Computed values

formula  system  functional  remark  energy relative to the perovskite phase [meV per formula unit]
4H hexagonal LaAlO3  stress-free  HSE06 on r2SCAN+rVV10 geometries  not checked against measurements; the 4H hexagonal cell's phonons weren't tested  368.4
defect-pyrochlore CaZrO3  stress-free  DFT (LDA)  not checked against measurements; the defect-pyrochlore cell is probably only metastable; the defect-pyrochlore cell's phonons weren't tested  1778.3